According to mBEEF, the (010) surface of WIrRh (space group P21/m) (10.8 Å film) (remark: doubtful: it includes the strain energy of another functional's geometry) has a surface formation energy of 2.70 J/m².
According to HSE06 hybrid DFT, a neutral Sr-site vacancy in tetragonal Ge₂LaRu₂Sr (space group P4mm) (24 atoms per supercell) has an electronic density of states near the Fermi level (within about 0.4 eV) of 0.399 states/eV per atom.
According to DFT (PBEsol), a Ga dopant on a B site (site 2 of 2) in orthorhombic Al₂B₃N₅ (space group Imm2) (doped with 16.7% gallium) has a calculated max. energy gap near E_F of 2.925 eV and a calculated energy gap between occupied and unoccupied states of 2.925 eV.
According to HSE06 hybrid DFT, the (112̄0) face of rhombohedral InSbTe₂ (space group R3m) (6.4 Å slab) has a valence band maximum below the vacuum level of 4.37 eV.
According to HSE06 hybrid DFT, a neutral Ta-on-Ge antisite (site 1 of 2) in tetragonal Ge₂O₈ScTa (space group I4̄) (24 atoms per supercell) has an average outward relaxation of the first-neighbor shell around the defect of 0.096 Å and a maximum host-atom displacement of 0.199 Å.
At the HSEsol level, the (100) face of tetragonal Au₂CoZn₅ (space group I4/mmm) (7.9 Å slab) shows a calculated energy band gap of 0.00 eV.
According to r2SCAN meta-GGA, monoclinic Ba₂CaSnTe₄ (space group P2/m) has an atomic volume of 38.2 Å3/atom.
According to DFT (PBEsol), a Zn dopant on a Mn site in cubic Fe₂MnSi (space group Fm3̄m) (doped with 12.5% zinc) has a unit cell dimension a of 5.522 Å, an average of the 8 shortest interatomic distances from the doping site of 2.428 Å and a lattice volume change on a per-atom basis of 0.111 %.